First-principles data

1. RuNb5 [No. 123], +1.6% uniaxial strain along [100]: PBEsol lowest optical phonon frequency at Γ (imaginary shown as negative) 77.60 1/cm
2. InPdPt [No. 12]: AM05 (remark: doubtful: it includes the strain energy of another functional's geometry) enthalpy of formation -0.5 eV atom⁻¹
3. Ni4AlSb [No. 216]: PBEsol longitudinal wave velocity of the polycrystalline aggregate 5.347 km s⁻¹, transverse sound velocity vt of the polycrystalline aggregate 2.522 km s⁻¹, Debye temperature from elastic constants 362.1 K
4. Zr3S2Se2Te2 [P3m1]: rVV10 elastic modulus C33 42.28 GPa, elastic modulus C44 10.34 GPa, isotropic Poisson ratio (VRH) 0.252